Relaxed structures from a DFT study of an Al vacancy near the interface of Al2O3 on Al0.25Ga0.75N(0001)

They can include metastable forms and reference structures, such as a clean host or a free molecule. Learned potentials proposed many of the starting structures, and made any amorphous part.

A periodic cell (Al70Ga56H4N75O79, charge +3), relaxed in HSE06:
284
Lattice="11.4785 0 0 -0.4415 11.47 0 -0.3357 -0.4538 23.5157" pbc="T T T"
N 3.493 0.888 0.015
N 8.712 2.404 0.147
N 5.576 3.18 0.062
N 2.531 4.004 0.111
N 10.942 4.805 0.097
N 7.834 5.497 0.08
N 0.8 10.091 0.075
N 0.352 1.682 0.219
N 4.71 6.292 0.203
N 6.914 8.591 0.193
N 3.948 9.33 0.249
N 6.529 0.163 0.317
N 1.736 7.084 0.271
N 10.034 7.845 0.326
N 9.109 10.922 0.343
Al 5.176 1.463 0.705
Ga 2.196 2.187 0.672
Ga 10.457 3.027 0.697
Ga 7.34 3.723 0.666
Ga 4.324 4.47 0.741
Ga 2.574 10.62 0.718
Ga 1.215 5.259 0.758
Ga 9.562 6.003 0.781
Ga 6.531 6.763 0.766
Al 3.488 7.575 0.827
Ga 0.35 8.34 0.817
Al 5.661 9.836 0.846
Ga 10.95 11.327 0.778
Al 8.268 0.728 0.852
Ga 8.655 9.081 0.873
N 5.169 1.397 2.672
N 2.162 2.179 2.689
N 10.492 2.994 2.675
N 7.392 3.728 2.694
N 4.317 4.496 2.724
N 1.233 5.31 2.738
N 6.514 6.795 2.739
N 3.396 7.563 2.729
N 5.656 9.893 2.749
N 2.558 10.664 2.704
N 8.221 0.696 2.751
N 9.601 6.019 2.756
N 0.384 8.294 2.778
N 8.709 9.075 2.808
N 10.935 11.361 2.783
Ga 0.354 1.736 3.188
Al 6.485 0.186 3.319
Al 3.452 0.921 3.272
Ga 8.722 2.486 3.318
Ga 5.635 3.199 3.298
Ga 2.553 4.008 3.277
Ga 10.944 4.77 3.331
Ga 7.824 5.504 3.338
Ga 4.748 6.286 3.333
Al 1.683 7.046 3.345
Ga 3.873 9.359 3.323
Ga 0.839 10.077 3.307
Ga 9.099 10.873 3.296
Ga 10.06 7.8 3.354
Ga 6.935 8.567 3.384
N 6.509 0.186 5.239
N 3.396 0.886 5.235
N 0.306 1.733 5.2
N 8.801 2.47 5.321
N 5.645 3.213 5.28
N 2.536 3.993 5.282
N 10.933 4.714 5.319
N 7.812 5.536 5.309
N 4.784 6.311 5.308
N 1.662 7.052 5.259
N 10.032 7.834 5.327
N 3.829 9.395 5.296
N 0.821 10.121 5.321
N 9.142 10.831 5.326
Ga 11.366 -0.086 5.438
N 6.978 8.557 5.352
Ga 2.093 2.198 5.639
Al 10.527 2.97 5.819
Ga 8.267 0.687 5.891
Ga 5.168 1.44 5.883
Ga 7.419 3.734 5.908
Ga 4.326 4.508 5.878
Ga 1.216 5.283 5.921
Ga 9.597 6.02 5.907
Al 6.524 6.793 5.893
Ga 3.431 7.583 5.898
Ga 0.333 8.316 5.911
Al 8.722 9.06 5.901
Ga 5.629 9.866 5.889
Al 2.542 10.625 5.897
N 5.058 1.458 7.841
N 10.829 2.85 7.837
N 4.235 4.463 7.822
N 6.53 6.767 7.788
N 8.746 9.063 7.808
N 5.593 9.887 7.845
N 2.526 10.62 7.817
N 8.274 0.695 7.863
N 7.497 3.652 7.867
N 1.26 5.306 7.894
N 9.637 5.977 7.856
N 3.44 7.639 7.859
N 0.327 8.328 7.873
N 0.408 1.959 7.994
N 1.644 2.347 7.982
Ga 5.627 3.233 8.448
Ga 4.75 6.281 8.42
Ga 6.914 8.561 8.443
Ga 6.417 0.21 8.514
Al 8.797 2.391 8.495
Al 2.518 4.073 8.51
Ga 10.982 4.773 8.546
Ga 7.855 5.495 8.482
Ga 1.708 7.059 8.527
Ga 10.052 7.76 8.539
Al 3.9 9.37 8.471
Ga 3.32 0.901 8.564
Ga 8.843 10.759 8.622
Ga 1.045 9.843 8.706
N 8.805 2.455 10.342
N 4.762 6.271 10.329
N 5.609 3.27 10.365
N 2.637 3.962 10.382
N 7.815 5.526 10.418
N 6.936 8.697 10.362
N 3.847 9.424 10.353
N 9.221 10.852 10.438
N 6.453 0.217 10.453
N 3.34 0.907 10.479
N 10.885 4.675 10.476
N 1.692 7.032 10.482
N 10.065 7.736 10.465
N 0.854 10.021 10.547
N 0.28 1.636 10.765
Ga 7.415 3.705 10.927
Ga 1.236 5.195 10.935
Al 4.38 4.55 11.002
Ga 6.499 6.849 10.984
Ga 3.5 7.596 10.993
Ga 8.746 9.064 11.048
Al 5.594 9.911 11.009
Ga 8.278 0.695 11.091
Ga 5.109 1.53 11.05
Ga 2.016 2.217 11.138
Al 10.486 2.894 11.116
Ga 9.537 5.98 11.213
Ga 0.325 8.221 11.222
Al 2.567 10.611 11.156
Ga -0.052 -0.144 11.262
H 8.343 0.613 12.617
O 7.341 3.342 12.739
O 4.751 4.761 12.749
O 1.162 5.005 12.74
O 6.614 7.373 12.722
O 5.315 9.927 12.733
O 4.741 2.022 12.845
O 3.891 7.482 12.776
O 9.078 8.942 12.84
O 10.369 3.047 12.921
O 2.59 10.784 12.916
O 1.912 2.483 13.05
O 9.005 6.102 13.022
O -0.229 10.658 13.011
O 0.246 7.849 13.074
Al 5.704 3.378 13.646
Al 8.162 7.637 13.598
Al 0.501 3.58 13.712
Al 5.332 8.312 13.719
Al 8.74 2.876 13.808
Al 4.017 6.041 13.811
Al 0.859 6.365 13.837
Al 4.155 10.762 13.874
Al 3.341 2.162 14.023
Al 10.581 9.17 14.007
Al 1.138 11.13 14.221
O 8.708 1.27 14.607
O -0.352 5.34 14.612
O 2.441 6.162 14.667
O 5.573 0.418 14.825
Al 9.352 5.707 14.83
O 6.979 8.573 14.764
O 4.198 3.523 14.857
O 5.128 6.794 14.911
O 4.254 9.317 14.879
O 3.14 0.648 14.986
O 9.618 7.605 14.995
O 0.456 0.79 15.081
O 6.75 2.918 15.072
O 9.043 3.966 15.104
O 0.749 9.62 15.142
O 9.484 10.196 15.133
Al 10.178 0.45 15.277
Al 7.075 1.086 15.45
O 0.854 3.354 15.437
O 7.54 5.869 15.529
Al 8.013 9.555 15.862
Al 6.525 7.247 16.025
Al 7.517 4.154 16.206
Al 4.548 0.754 16.373
Al -0.107 4.746 16.357
Al 2.378 6.351 16.439
O 7.288 11.027 16.426
Al 0.554 1.937 16.578
Al 4.364 3.858 16.605
Al 4.042 9.035 16.571
O 2.535 8.1 16.747
O 10.314 1.307 16.786
O 9.76 5.7 16.836
Al 0.998 9.089 16.794
O 0.751 6.166 16.853
Al 9.652 7.476 16.935
O 6.173 1.357 17.042
O 7.996 8.178 16.988
O 3.82 2.259 17.128
O 5.941 4.428 17.229
O 5.319 7.947 17.232
O 3.274 5.104 17.308
O 10.81 8.778 17.319
O 3.971 10.665 17.312
O -0.2 3.426 17.584
O 8.495 3.717 17.696
Al 7.171 0.304 17.948
O 1.523 1.342 18.02
Al 9.615 2.397 17.973
O 1.572 9.804 18.372
Al 9.083 5.252 18.581
O 8.495 1.114 18.669
Al 3.242 2.228 18.797
O 9.73 7.107 18.882
Al 5.888 4.554 19.047
Al 5.071 7.588 18.954
Al 10.287 9.227 18.983
Al 1.526 -0.085 19.108
O 5.909 10.717 19.1
O 2.108 3.592 19.25
O 8.693 10.025 19.25
Al 4.094 10.574 19.221
O -0.627 10.935 19.188
Al 2.927 5.224 19.251
O 4.65 5.926 19.32
O 3.748 8.736 19.287
Al 0.28 3.357 19.356
O 1.68 6.568 19.358
O 3.399 0.527 19.485
O 10.556 2.065 19.5
O 4.781 3.201 19.52
O 10.636 4.838 19.549
Al 1.948 8.369 19.532
Al 9.851 0.398 19.578
O 7.519 5.132 19.586
Al -0.179 6.583 19.707
Al 7.109 9.615 19.736
O 6.495 8.023 19.82
O 0.116 8.441 19.97
O 1.584 -0.345 21.03
O 6.693 1.986 21.23
O 0.539 3.514 21.238
O 3.035 5.052 21.181
O 3.991 10.535 21.201
O 9.29 0.532 21.309
O 3.412 2.205 21.441
Al 5.213 2.856 21.377
O 5.784 4.669 21.435
O 2.044 8.586 21.357
Al 3.189 0.377 21.522
O 8.913 3.767 21.482
Al 7.576 5.045 21.501
O 10.822 6.303 21.473
O 7.226 9.676 21.514
O 8.009 6.839 21.62
O 4.824 7.556 21.61
O 10.022 9.203 21.648
Al 0.471 9.517 21.614
Al 2.239 3.557 21.721
Al 10.578 4.474 21.664
Al 6.618 7.991 21.747
Al 8.315 2.038 21.751
Al 4.466 5.813 21.838
Al 3.673 8.921 21.883
Al 9.62 7.463 22.004
Al 8.739 10.395 22.02
H 0.008 1.195 22.714
H 6.215 -0.316 22.807
H 1.378 6.66 22.767

A periodic cell (Al70Ga56H4N75O79, charge +2, net moment 1 μB), relaxed in HSE06:
284
Lattice="11.4785 0 0 -0.4415 11.47 0 -0.3357 -0.4538 23.5157" pbc="T T T"
N 3.493 0.891 0.009
N 8.713 2.407 0.145
N 5.574 3.183 0.053
N 2.532 4.01 0.105
N 10.944 4.809 0.096
N 7.835 5.501 0.076
N 0.801 10.096 0.072
N 0.352 1.687 0.203
N 4.709 6.297 0.204
N 6.915 8.597 0.195
N 6.528 0.168 0.32
N 1.736 7.09 0.273
N 10.035 7.851 0.326
N 3.948 9.335 0.254
N 9.109 10.927 0.34
Al 5.171 1.467 0.714
Ga 2.193 2.191 0.676
Ga 10.462 3.027 0.703
Ga 7.34 3.726 0.671
Ga 4.321 4.472 0.748
Ga 2.572 10.63 0.732
Ga 1.218 5.262 0.767
Ga 9.564 6.007 0.785
Ga 6.531 6.767 0.772
Al 3.487 7.58 0.834
Ga 0.351 8.348 0.826
Ga 10.951 11.338 0.783
Al 8.27 0.731 0.859
Ga 8.657 9.089 0.88
Al 5.661 9.841 0.854
N 5.163 1.401 2.674
N 2.163 2.185 2.665
N 10.497 2.995 2.669
N 7.392 3.731 2.689
N 4.316 4.499 2.72
N 1.236 5.314 2.735
N 6.514 6.8 2.739
N 3.395 7.569 2.732
N 2.554 10.675 2.712
N 8.223 0.697 2.753
N 9.601 6.024 2.753
N 0.385 8.303 2.784
N 8.711 9.084 2.813
N 5.655 9.898 2.753
N 10.937 11.37 2.769
Ga 0.369 1.745 3.216
Al 6.483 0.193 3.325
Al 3.437 0.94 3.304
Ga 8.728 2.491 3.322
Ga 5.634 3.202 3.305
Ga 2.551 3.997 3.299
Ga 10.946 4.77 3.335
Ga 7.825 5.506 3.342
Ga 4.746 6.287 3.338
Ga 3.867 9.368 3.332
Ga 0.83 10.092 3.323
Ga 9.113 10.884 3.311
Al 1.682 7.047 3.352
Ga 10.06 7.804 3.361
Ga 6.936 8.573 3.39
N 6.508 0.19 5.241
N 3.38 0.905 5.243
N 0.314 1.747 5.189
N 8.8 2.476 5.31
N 5.646 3.217 5.28
N 2.539 3.994 5.265
N 10.933 4.719 5.307
N 7.812 5.54 5.309
N 4.785 6.316 5.309
N 1.66 7.054 5.263
N 10.031 7.836 5.33
N 3.825 9.4 5.3
N 0.813 10.131 5.333
N 9.151 10.838 5.335
N 6.98 8.561 5.356
Ga 11.373 -0.052 5.496
Ga 2.074 2.217 5.835
Al 10.534 2.97 5.844
Ga 8.267 0.697 5.893
Ga 5.152 1.443 5.885
Ga 7.421 3.732 5.909
Ga 4.314 4.507 5.876
Ga 1.222 5.27 5.919
Ga 9.602 6.015 5.908
Al 6.524 6.794 5.895
Ga 3.428 7.586 5.902
Ga 0.334 8.32 5.914
Al 8.725 9.066 5.905
Ga 5.626 9.872 5.892
Al 2.541 10.644 5.902
N 5.052 1.457 7.844
N 1.751 2.291 7.839
N 10.781 2.831 7.786
N 4.235 4.456 7.823
N 6.529 6.766 7.79
N 8.749 9.061 7.812
N 5.592 9.884 7.847
N 2.527 10.62 7.821
N 8.273 0.699 7.865
N 7.504 3.648 7.867
N 1.258 5.265 7.897
N 9.641 5.965 7.857
N 3.434 7.633 7.863
N 0.33 8.314 7.877
N 0.369 1.855 8.008
Ga 5.632 3.227 8.439
Ga 4.743 6.27 8.416
Ga 6.913 8.561 8.44
Ga 6.41 0.216 8.507
Ga 3.257 0.949 8.537
Al 8.843 2.398 8.482
Al 2.511 3.996 8.494
Ga 10.972 4.713 8.533
Ga 7.856 5.489 8.477
Ga 1.704 7.027 8.522
Ga 10.055 7.747 8.536
Al 3.892 9.374 8.469
Ga 8.85 10.766 8.614
Ga 1.047 9.84 8.698
N 8.808 2.449 10.343
N 4.761 6.267 10.329
N 6.453 0.212 10.45
N 5.61 3.266 10.363
N 2.636 3.954 10.382
N 7.814 5.522 10.416
N 6.935 8.692 10.363
N 3.846 9.418 10.354
N 9.222 10.849 10.434
N 3.338 0.902 10.471
N 10.882 4.668 10.477
N 1.69 7.021 10.481
N 10.063 7.731 10.464
N 0.853 10.015 10.544
N 0.284 1.636 10.826
Ga 7.417 3.696 10.917
Ga 1.234 5.181 10.925
Ga 5.102 1.523 11.033
Al 4.374 4.544 10.992
Ga 6.498 6.844 10.976
Ga 3.497 7.591 10.985
Ga 8.747 9.063 11.038
Al 5.592 9.909 11.002
Ga 8.277 0.693 11.082
Ga 2.022 2.211 11.134
Al 10.487 2.89 11.119
Al 2.567 10.614 11.145
Ga 9.539 5.972 11.204
Ga 0.327 8.216 11.212
Ga -0.05 -0.147 11.258
H 8.336 0.602 12.61
O 7.347 3.35 12.739
O 4.746 4.756 12.747
O 1.153 4.995 12.738
O 6.607 7.366 12.719
O 5.313 9.922 12.73
O 4.754 2.014 12.844
O 3.884 7.478 12.774
O 9.072 8.943 12.836
O 10.368 3.054 12.932
O 2.589 10.784 12.913
O 9.004 6.104 13.021
O -0.23 10.649 13.014
O 1.929 2.482 13.062
O 0.244 7.848 13.071
Al 5.711 3.377 13.636
Al 8.157 7.637 13.586
Al 0.516 3.557 13.7
Al 5.325 8.308 13.71
Al 8.745 2.884 13.808
Al 4.012 6.036 13.806
Al 0.856 6.36 13.825
Al 4.156 10.76 13.868
Al 3.359 2.154 14.019
Al 10.579 9.168 13.997
Al 1.139 11.126 14.212
O 8.711 1.275 14.607
O -0.356 5.366 14.626
O 2.435 6.158 14.665
O 5.578 0.412 14.824
Al 9.35 5.714 14.824
O 6.975 8.572 14.759
O 4.207 3.517 14.859
O 5.123 6.791 14.909
O 4.251 9.315 14.876
O 3.149 0.644 14.988
O 9.608 7.612 14.997
O 0.461 0.792 15.076
O 6.752 2.919 15.072
O 9.044 3.973 15.108
O 0.754 9.622 15.144
O 9.485 10.198 15.129
Al 10.182 0.451 15.269
Al 7.077 1.088 15.445
O 0.841 3.358 15.433
O 7.536 5.869 15.532
Al 8.013 9.553 15.853
Al 6.52 7.248 16.019
Al 7.519 4.155 16.207
Al 4.549 0.751 16.37
Al -0.114 4.747 16.355
Al 2.373 6.344 16.438
O 7.289 11.024 16.42
Al 0.554 1.937 16.574
Al 4.37 3.855 16.605
Al 4.039 9.031 16.567
O 2.531 8.095 16.746
O 10.316 1.303 16.782
O 9.754 5.707 16.844
Al 0.998 9.091 16.794
O 0.755 6.147 16.882
Al 9.646 7.482 16.934
O 6.174 1.354 17.039
O 7.991 8.183 16.988
O 3.823 2.257 17.131
O 5.945 4.425 17.234
O 5.317 7.947 17.229
O 3.281 5.104 17.304
O 10.811 8.778 17.319
O 3.973 10.662 17.31
O -0.205 3.424 17.582
O 8.496 3.716 17.698
Al 7.174 0.3 17.942
O 1.521 1.34 18.015
Al 9.618 2.396 17.968
O 1.575 9.805 18.371
Al 9.083 5.254 18.581
O 8.498 1.112 18.663
Al 3.248 2.231 18.802
O 9.729 7.12 18.887
Al 5.072 7.59 18.952
Al 10.286 9.221 18.987
Al 1.526 -0.084 19.106
Al 5.89 4.556 19.053
O 5.91 10.718 19.097
O 2.107 3.594 19.241
Al 2.93 5.225 19.25
O 8.692 10.026 19.245
Al 4.094 10.574 19.22
O -0.627 10.932 19.188
O 4.652 5.928 19.316
O 3.749 8.737 19.282
Al 0.28 3.361 19.353
O 1.686 6.57 19.366
O 3.401 0.527 19.481
O 10.558 2.065 19.498
O 4.781 3.204 19.523
O 10.638 4.844 19.542
Al 1.951 8.371 19.535
Al 9.852 0.397 19.575
O 7.521 5.136 19.587
Al -0.177 6.585 19.705
Al 7.109 9.615 19.736
O 6.494 8.025 19.819
O 0.122 8.442 19.971
O 1.586 -0.343 21.026
O 6.697 1.995 21.224
O 0.54 3.522 21.231
O 3.04 5.051 21.177
O 3.991 10.536 21.198
O 9.287 0.534 21.303
O 3.409 2.206 21.433
Al 5.214 2.859 21.39
O 5.785 4.676 21.431
O 2.048 8.591 21.357
Al 3.189 0.379 21.528
O 8.917 3.771 21.48
Al 7.578 5.049 21.508
O 10.821 6.306 21.47
O 7.227 9.679 21.512
O 8.01 6.845 21.619
O 4.823 7.561 21.609
O 10.021 9.206 21.641
Al 0.474 9.521 21.619
Al 2.239 3.56 21.725
Al 10.58 4.478 21.673
Al 8.316 2.042 21.755
Al 4.466 5.817 21.843
Al 6.619 7.995 21.752
Al 3.673 8.926 21.893
Al 9.622 7.467 22.007
Al 8.74 10.399 22.022
H 0.007 1.2 22.698
H 6.213 -0.31 22.811
H 1.377 6.667 22.769

A periodic cell (Al70Ga56H4N75O79, charge +2, net moment 1 μB), relaxed in HSE06:
284
Lattice="11.4785 0 0 -0.4415 11.47 0 -0.3357 -0.4538 23.5157" pbc="T T T"
N 3.488 0.889 0.016
N 5.572 3.183 0.045
N 8.713 2.405 0.141
N 2.527 4.003 0.113
N 10.941 4.804 0.097
N 7.834 5.501 0.067
N 0.797 10.095 0.075
N 0.352 1.684 0.213
N 4.708 6.294 0.2
N 6.915 8.594 0.189
N 3.945 9.33 0.249
N 6.527 0.163 0.307
N 1.732 7.086 0.272
N 10.035 7.848 0.322
N 9.112 10.925 0.337
Al 5.174 1.464 0.703
Ga 2.187 2.186 0.688
Ga 10.46 3.023 0.709
Ga 7.34 3.726 0.663
Ga 4.32 4.471 0.742
Ga 2.57 10.621 0.727
Al 8.269 0.727 0.85
Ga 1.212 5.26 0.768
Ga 9.561 6.005 0.784
Ga 6.532 6.766 0.767
Al 3.484 7.575 0.831
Ga 0.348 8.345 0.828
Al 5.66 9.837 0.847
Ga 10.95 11.338 0.794
Ga 8.657 9.087 0.876
N 8.22 0.692 2.736
N 5.169 1.399 2.661
N 2.155 2.179 2.698
N 10.494 2.991 2.675
N 7.386 3.736 2.673
N 4.314 4.499 2.717
N 1.231 5.31 2.738
N 9.598 6.024 2.748
N 6.515 6.801 2.733
N 3.391 7.563 2.73
N 5.654 9.893 2.744
N 2.554 10.664 2.707
N 0.384 8.3 2.784
N 8.712 9.084 2.805
N 10.938 11.376 2.786
Al 6.489 0.186 3.315
Al 3.452 0.923 3.276
Ga 0.348 1.748 3.252
Ga 8.714 2.487 3.317
Ga 5.636 3.202 3.294
Ga 2.551 4.006 3.284
Ga 10.936 4.767 3.347
Ga 7.825 5.505 3.342
Ga 4.75 6.29 3.332
Ga 3.871 9.36 3.328
Ga 0.83 10.088 3.328
Ga 9.105 10.884 3.314
Al 1.678 7.043 3.355
Ga 10.056 7.803 3.363
Ga 6.94 8.574 3.386
N 6.514 0.18 5.228
N 3.413 0.88 5.226
N 0.309 1.756 5.28
N 8.765 2.474 5.269
N 5.637 3.219 5.266
N 2.545 3.995 5.282
N 10.923 4.726 5.3
N 7.809 5.545 5.305
N 4.79 6.32 5.302
N 1.658 7.039 5.268
N 10.03 7.847 5.327
N 6.985 8.567 5.349
N 3.831 9.388 5.295
N 0.823 10.127 5.332
N 9.144 10.845 5.322
Ga 11.367 -0.07 5.514
Ga 2.119 2.199 5.689
Ga 8.268 0.709 5.897
Ga 5.187 1.442 5.871
Al 10.461 3.001 5.944
Ga 7.416 3.737 5.912
Ga 4.333 4.517 5.868
Ga 1.196 5.256 5.925
Ga 9.598 6.025 5.922
Al 6.531 6.805 5.893
Ga 3.425 7.577 5.9
Ga 0.332 8.315 5.915
Al 8.726 9.079 5.912
Ga 5.632 9.869 5.893
Al 2.553 10.625 5.899
N 5.148 1.457 7.829
N 10.354 3.019 7.765
N 4.276 4.51 7.815
N 6.535 6.807 7.786
N 8.756 9.108 7.817
N 5.592 9.883 7.848
N 2.561 10.611 7.82
N 8.264 0.719 7.867
N 7.4 3.702 7.866
N 1.239 5.202 7.904
N 9.617 6.039 7.863
N 3.421 7.621 7.863
N 0.342 8.31 7.877
N -0.02 0.2 8.066
N 0.383 1.214 8.349
Ga 4.776 6.318 8.42
Ga 6.942 8.593 8.441
Ga 6.476 0.199 8.511
Al 8.754 2.48 8.468
Ga 5.624 3.249 8.453
Al 2.625 4.149 8.541
Ga 10.867 4.666 8.512
Ga 7.847 5.515 8.468
Ga 1.678 7.015 8.515
Ga 10.045 7.782 8.536
Al 3.9 9.353 8.47
Ga 3.48 0.867 8.558
Ga 8.919 10.825 8.603
Ga 1.027 9.867 8.682
N 4.756 6.269 10.333
N 8.758 2.454 10.356
N 5.59 3.269 10.378
N 2.631 3.957 10.384
N 7.8 5.533 10.416
N 6.931 8.699 10.368
N 3.842 9.409 10.356
N 6.443 0.206 10.457
N 3.354 0.894 10.472
N 10.856 4.679 10.48
N 1.68 7.012 10.475
N 10.055 7.75 10.469
N 0.85 10.018 10.544
N 9.21 10.866 10.458
N 0.274 1.626 10.785
Ga 7.402 3.712 10.932
Ga 1.191 5.182 10.916
Al 4.38 4.552 11.014
Ga 6.497 6.857 10.977
Ga 3.484 7.585 10.987
Ga 8.739 9.081 11.043
Al 5.586 9.907 11.007
Ga 8.263 0.702 11.094
Ga 5.122 1.525 11.059
Ga 2.021 2.201 11.114
Al 10.455 2.895 11.079
Al 2.56 10.596 11.149
Ga 9.527 5.985 11.197
Ga 0.32 8.217 11.206
Ga -0.067 -0.166 11.277
H 8.284 0.615 12.625
O 1.161 4.988 12.732
O 6.594 7.37 12.724
O 5.302 9.922 12.734
O 7.328 3.362 12.756
O 4.735 4.759 12.762
O 3.87 7.478 12.777
O 9.065 8.946 12.843
O 4.744 2.015 12.856
O 10.367 3.03 12.909
O 2.583 10.786 12.913
O 1.915 2.465 13.036
O 8.992 6.109 13.02
O -0.236 10.65 13.022
O 0.241 7.844 13.068
Al 8.147 7.639 13.586
Al 5.699 3.379 13.654
Al 0.502 3.554 13.687
Al 5.316 8.309 13.714
Al 8.745 2.875 13.793
Al 4 6.041 13.814
Al 0.85 6.354 13.819
Al 4.148 10.76 13.873
Al 3.339 2.155 14.02
Al 10.569 9.159 14.002
Al 1.134 11.123 14.219
O 8.704 1.277 14.616
O -0.363 5.352 14.612
O 2.425 6.156 14.669
O 5.57 0.409 14.83
Al 9.341 5.71 14.817
O 6.968 8.571 14.764
O 4.185 3.517 14.863
O 5.113 6.793 14.914
O 4.239 9.314 14.879
O 3.137 0.643 14.989
O 9.609 7.608 14.997
O 0.453 0.787 15.077
O 6.73 2.915 15.089
O 9.034 3.967 15.094
O 0.75 9.617 15.146
O 9.479 10.194 15.135
Al 10.173 0.446 15.274
O 0.838 3.349 15.42
Al 7.069 1.087 15.452
O 7.528 5.866 15.53
Al 8.007 9.551 15.858
Al 6.515 7.246 16.022
Al 7.512 4.152 16.205
Al -0.12 4.74 16.345
Al 4.543 0.748 16.375
Al 2.365 6.341 16.441
O 7.284 11.022 16.424
Al 0.55 1.933 16.572
Al 4.364 3.853 16.608
Al 4.032 9.028 16.571
O 10.313 1.296 16.787
O 9.749 5.699 16.834
O 2.526 8.091 16.752
Al 0.994 9.088 16.795
O 0.744 6.144 16.873
Al 9.644 7.475 16.932
O 6.166 1.348 17.048
O 7.988 8.176 16.988
O 3.818 2.255 17.133
O 5.938 4.425 17.237
O 5.312 7.945 17.233
O 3.274 5.101 17.306
O 10.807 8.773 17.318
O 3.965 10.659 17.313
O -0.205 3.42 17.575
O 8.493 3.712 17.692
Al 7.17 0.297 17.948
O 1.518 1.336 18.013
Al 9.614 2.392 17.968
O 1.57 9.802 18.372
Al 9.08 5.25 18.577
O 8.493 1.111 18.665
Al 3.245 2.228 18.804
O 9.726 7.11 18.88
Al 5.067 7.587 18.955
Al 10.283 9.22 18.985
Al 1.523 -0.086 19.106
Al 5.886 4.553 19.056
O 5.906 10.713 19.1
O 2.103 3.59 19.239
O 8.688 10.023 19.239
Al 4.089 10.572 19.222
O -0.629 10.929 19.188
Al 0.277 3.358 19.349
Al 2.925 5.22 19.251
O 4.646 5.926 19.319
O 3.744 8.735 19.286
O 1.682 6.565 19.363
O 3.395 0.524 19.482
O 10.556 2.063 19.495
O 4.776 3.201 19.524
O 10.637 4.838 19.535
Al 1.945 8.367 19.534
Al 9.849 0.395 19.573
O 7.52 5.131 19.583
Al -0.181 6.579 19.701
Al 7.108 9.611 19.734
O 6.492 8.021 19.818
O 0.116 8.435 19.967
O 1.58 -0.346 21.028
O 6.695 1.992 21.222
O 0.537 3.517 21.231
O 3.035 5.045 21.18
O 3.985 10.534 21.2
O 9.287 0.531 21.301
O 3.404 2.202 21.435
Al 5.212 2.855 21.39
O 5.783 4.673 21.425
O 2.041 8.587 21.357
Al 3.182 0.377 21.53
O 8.916 3.768 21.475
Al 7.578 5.048 21.504
O 10.818 6.299 21.467
O 7.229 9.676 21.509
O 8.011 6.843 21.613
O 4.821 7.558 21.606
O 10.021 9.202 21.637
Al 0.468 9.518 21.62
Al 2.235 3.555 21.73
Al 10.578 4.472 21.675
Al 6.618 7.992 21.749
Al 8.316 2.04 21.752
Al 4.464 5.813 21.838
Al 3.669 8.921 21.888
Al 9.621 7.463 22.004
Al 8.742 10.396 22.02
H 0.01 1.195 22.708
H 6.212 -0.317 22.798
H 1.371 6.662 22.768
